First-principles data

B at the Ga position in alpha-gallium sesquioxide (q = +4, B relaxed off-site, no electron–phonon scattering, defect density 1e20 cm⁻³) was studied in PBEsol (partly with r2SCAN force constants) + T-matrix and Boltzmann transport (remark: the same calculation in r2SCAN missed its lab check on dopants that give free carriers; the defect's scattering is probably a little low; rough, as an atom is too loosely held to be harmonic), where its lattice thermal conductivity at 300 K (perpendicular to c) equals 8.54 W/(m K) and its lattice thermal conductivity at 300 K (along c) equals 9.89 W/(m K).

Interstitial C in zinc-blende GaP (space group F-43m) (charge +1, 1 unpaired electron, no free-carrier scattering, 1e20 defects/cm³) was studied in r2SCAN + T-matrix and Boltzmann transport (remark: this method missed its lab check on dopants that give free carriers; the defect's scattering is probably a little low; leaves out scattering by the defect's spin or reorientation), where its lattice thermal conductivity at 300 K (free paths limited by boundaries to 20 nm) equals 6.03 W/(m K), its lattice thermal conductivity at 300 K (free paths limited by boundaries to 100 nm) equals 12.0 W/(m K) and its lattice thermal conductivity at 300 K (free paths limited by boundaries to 1000 nm) equals 20.7 W/(m K).

Within PBEsol (partly with r2SCAN force constants) + T-matrix and Boltzmann transport, Sb at the Zn position in wurtzite zinc monoxide (defect charge +2, spin moment 1 μ$_{B}$, n$_{def}$ = 1×10²⁰ cm⁻³, scattering by free carriers excluded, direction-averaged) (remark: the same calculation in r2SCAN missed its lab check on dopants that give free carriers; leaves out scattering by the defect's spin or reorientation) is found to have a lattice thermal conductivity at 300 K (with only the defect's mass change) of 38.5 W/(m K).

A N interstitial defect in alpha-aluminum(III) oxide (space group R$\bar{3}$c, no. 167) (defects of charge +3 at 1×10²⁰ cm⁻³, no scattering by free electrons or holes, mean over crystal directions) was studied in HSE06 (partly with r2SCAN force constants) + T-matrix and Boltzmann transport (remark: the same calculation in r2SCAN missed its lab check on dopants that give free carriers; the defect's scattering is probably a little low), where its lattice thermal conductivity at 300 K (free paths limited by boundaries to 20 nm) equals 9.62 W/(m K), its lattice thermal conductivity at 300 K (free paths limited by boundaries to 100 nm) equals 14.8 W/(m K) and its lattice thermal conductivity at 300 K (free paths limited by boundaries to 1000 nm) equals 21.9 W/(m K).

Re at the In position in IGZO (ZnInGaO$_{4}$) (space group R3m, no. 160) (ordered structure, charge state +1, 3 unpaired electrons, phonon-carrier scattering neglected, defect concentration 1×10²⁰ cm⁻³, directionally averaged) was studied in r2SCAN + T-matrix and Boltzmann transport (remark: this method missed its lab check on dopants that give free carriers; leaves out scattering by the defect's spin or reorientation; the real, disordered material conducts heat much less well), where its lattice thermal conductivity at 300 K (with only the defect's mass change) equals 22.1 W/(m K).

Ag at the Al position in wurtzite aluminium nitride (1 × 10^20 defects per cm^3, each with charge +1 and 3 unpaired electrons, no scattering by free carriers, mean over crystal directions) was studied in PBEsol (partly with r2SCAN force constants) + T-matrix and Boltzmann transport (remark: the same calculation in r2SCAN missed its lab check on dopants that give free carriers; leaves out scattering by the defect's spin or reorientation; from a small supercell, whose images affect the defect strongly), where its lattice thermal conductivity at 300 K (with only the defect's mass change) equals 136 W/(m K).

Within r2SCAN + T-matrix and Boltzmann transport, substitutional Rh in elemental silicon-I (1 × 10²⁰ cm⁻³ neutral defects, each with 1 unpaired spin) (remark: this method missed its lab check; leaves out scattering by the defect's spin or reorientation; rough, as its electronic state depends on the k-points) is found to have a lattice thermal conductivity at 300 K (with only the defect's mass change) of 83.3 W/(m K) and a lattice thermal conductivity at 300 K (with only the defect's force-constant change) of 60.6 W/(m K).

Within r2SCAN + T-matrix and Boltzmann transport, interstitial Cl in 4H-SiC (space group P63mc) (4H polytype, charge +1, no free-carrier scattering, averaged over directions) (remark: this method missed its lab check on dopants that give free carriers; the defect's scattering is probably a little low) is found to have a lattice thermal conductivity at 300 K (1e17 defects/cm³) of 427 W/(m K), a lattice thermal conductivity at 300 K (1e18 defects/cm³) of 417 W/(m K), a lattice thermal conductivity at 300 K (1e19 defects/cm³) of 355 W/(m K), a lattice thermal conductivity at 300 K (1e20 defects/cm³) of 211 W/(m K) and a lattice thermal conductivity at 300 K (1e21 defects/cm³) of 97.2 W/(m K).

Within PBEsol (partly with r2SCAN force constants) + T-matrix and Boltzmann transport, La on B's site in BN (space group F-43m) (charge +2, no free-carrier scattering, 1e20 defects/cm³) (remark: the same calculation in r2SCAN missed its lab check on dopants that give free carriers; the defect's scattering is probably a little low; from a small supercell, whose images affect the defect strongly) is found to have a lattice thermal conductivity at 300 K (with only the defect's force-constant change) of 396 W/(m K).

An Al interstitial defect in zincblende boron monophosphide (space group F$\bar{4}$3m, no. 216) (charge state +2, 1 unpaired electron, free-carrier scattering neglected, defect concentration 1 × 10²⁰ cm⁻³) was studied in HSE06 (partly with r2SCAN force constants) + T-matrix and Boltzmann transport (remark: the same calculation in r2SCAN missed its lab check on dopants that give free carriers; leaves out scattering by the defect's spin or reorientation; from a small supercell, whose images affect the defect strongly; the force constants are rough), where its lattice thermal conductivity at 300 K (with only the defect's force-constant change, as if it had no mass) equals 298 W/(m K).

Within HSE06 (partly with r2SCAN force constants) + T-matrix and Boltzmann transport, substitutional Ni in cubic diamond (carbon) (defect charge +2, concentration 1e20 cm⁻³, carrier-phonon scattering not included) (remark: the same calculation in r2SCAN missed its lab check on dopants that give free carriers; from a small supercell, whose images affect the defect strongly) is found to have a lattice thermal conductivity at 300 K (with only the defect's mass change) of 731 W/(m K) and a lattice thermal conductivity at 300 K (with only the defect's force-constant change) of 915 W/(m K).

Ni at the In position in bixbyite diindium trioxide (space group Ia$\bar{3}$, no. 206) (S$_{6}$-symmetric In site, charge -1, 2 unpaired electrons, free-carrier scattering excluded, 1×10²⁰ defects cm⁻³) was studied in r2SCAN + T-matrix and Boltzmann transport (remark: this method missed its lab check on dopants that give free carriers; the defect's scattering is probably a little low; leaves out scattering by the defect's spin or reorientation), where its lattice thermal conductivity at 300 K (with only the defect's force-constant change) equals 13.1 W/(m K).

Within r2SCAN + T-matrix and Boltzmann transport, La at the Sn position in rutile tin(IV) oxide (space group P4$_{2}$/mnm, no. 136) (defect charge -1, concentration 1e20 cm⁻³, carrier-phonon scattering not included) (remark: this method missed its lab check on dopants that give free carriers; the defect's scattering is probably a little low) is found to have a lattice thermal conductivity at 300 K (perpendicular to c) of 26.7 W/(m K) and a lattice thermal conductivity at 300 K (along c) of 37.4 W/(m K).

H at the O position in baddeleyite (zirconium(IV) oxide) (threefold-coordinated O site, -1 charge state, free-carrier scattering neglected, defect concentration 1×10²⁰ cm⁻³, directionally averaged) was studied in PBEsol (partly with r2SCAN force constants) + T-matrix and Boltzmann transport (remark: the same calculation in r2SCAN missed its lab check on dopants that give free carriers; the defect's scattering is probably a little low; the change in the bonds probably reaches beyond the atoms calculated; the host's anharmonic force constants fit less well than usual; rough, as an atom is too loosely held to be harmonic; sensitive to a small gap between the defect's levels), where its lattice thermal conductivity at 300 K (with only the defect's force-constant change) equals 8.97 W/(m K).

Ta at the Ga position in zincblende gallium monoarsenide (space group F$\bar{4}$3m, no. 216) (net charge: +1, unpaired electrons: 1, free-carrier scattering omitted) was studied in HSE06 (partly with r2SCAN force constants) + T-matrix and Boltzmann transport (remark: the same calculation in r2SCAN missed its lab check on dopants that give free carriers; the defect's scattering is probably a little low; leaves out scattering by the defect's spin or reorientation; from a small supercell, whose images affect the defect strongly; rough, as its distortion may be an artifact of one k-point; the force constants are rough), where its lattice thermal conductivity at 300 K (1e17 defects/cm³) equals 46.1 W/(m K), its lattice thermal conductivity at 300 K (1e18 defects/cm³) equals 45.0 W/(m K), its lattice thermal conductivity at 300 K (1e19 defects/cm³) equals 38.5 W/(m K), its lattice thermal conductivity at 300 K (1e20 defects/cm³) equals 22.4 W/(m K) and its lattice thermal conductivity at 300 K (1e21 defects/cm³) equals 8.24 W/(m K).

A Fe interstitial defect in monoclinic hafnium(IV) oxide (space group P2$_{1}$/c, no. 14) (1 × 10^20 defects per cm^3, each with charge +2 and 2 unpaired electrons, no scattering by free carriers, mean over crystal directions) was studied in PBEsol (partly with r2SCAN force constants) + T-matrix and Boltzmann transport (remark: the same calculation in r2SCAN missed its lab check on dopants that give free carriers; the defect's scattering is probably a little low; leaves out scattering by the defect's spin or reorientation; the host's anharmonic force constants fit less well than usual; sensitive to a small gap between the defect's levels), where its lattice thermal conductivity at 300 K (with only the defect's force-constant change, as if it had no mass) equals 11.1 W/(m K).

Within r2SCAN + T-matrix and Boltzmann transport, P at the Al position in zincblende aluminium antimonide (charge state +1, 1 unpaired electron, free-carrier scattering neglected, defect concentration 1 × 10²⁰ cm⁻³) (remark: this method missed its lab check on dopants that give free carriers; the defect's scattering is probably a little low; leaves out scattering by the defect's spin or reorientation) is found to have a lattice thermal conductivity at 300 K (free paths limited by boundaries to 20 nm) of 4.57 W/(m K), a lattice thermal conductivity at 300 K (free paths limited by boundaries to 100 nm) of 9.61 W/(m K) and a lattice thermal conductivity at 300 K (free paths limited by boundaries to 1000 nm) of 16.8 W/(m K).

Mn at the Ga position in wurtzite gallium mononitride (q = +2, 2 unpaired e⁻, directional avg., excl. free-carrier scattering) was studied in r2SCAN + T-matrix and Boltzmann transport (remark: this method missed its lab check on dopants that give free carriers; the defect's scattering is probably a little low; leaves out scattering by the defect's spin or reorientation; the change in the bonds probably reaches beyond the atoms calculated), where its lattice thermal conductivity at 300 K (1e17 defects/cm³) equals 240 W/(m K), its lattice thermal conductivity at 300 K (1e18 defects/cm³) equals 238 W/(m K), its lattice thermal conductivity at 300 K (1e19 defects/cm³) equals 220 W/(m K), its lattice thermal conductivity at 300 K (1e20 defects/cm³) equals 157 W/(m K) and its lattice thermal conductivity at 300 K (1e21 defects/cm³) equals 82.0 W/(m K).

Within HSE06 (partly with r2SCAN force constants) + T-matrix and Boltzmann transport, B at the In position in wurtzite indium mononitride (space group P6$_{3}$mc, no. 186) (charge +1, 1 unpaired electron, off-site B, no free-carrier scattering, 1×10²⁰ cm⁻³, direction-averaged) (remark: the same calculation in r2SCAN missed its lab check on dopants that give free carriers; leaves out scattering by the defect's spin or reorientation; from a small supercell, whose images affect the defect strongly) is found to have a lattice thermal conductivity at 300 K (with only the defect's mass change) of 75.2 W/(m K).

Within PBEsol (partly with r2SCAN force constants) + T-matrix and Boltzmann transport, a H interstitial defect in zinc telluride (ZnTe) (space group F$\bar{4}$3m, no. 216) (defect charge -1, concentration 1e20 cm⁻³, carrier-phonon scattering not included) (remark: the same calculation in r2SCAN missed its lab check on dopants that give free carriers; the defect's scattering is probably a little low; rough, as an atom is too loosely held to be harmonic) is found to have a lattice thermal conductivity at 300 K (with only the defect's force-constant change, as if it had no mass) of 7.54 W/(m K).